AgAuBa$_2$Sb$_2$ [Pc, no. 7], uniaxial strain ε = +1% along [100]
functional: r2SCAN
remark: doubtful: the gap is so narrow that the bands may be crossed or inverted
calculated minimum direct band gap: 0.200 eV